Calculated properties

Fr2AgAsCl6 (Fm-3m), +2.4% biaxial strain in the (001) plane; PBEsol; cell volume per atom 28.4 A^3/atom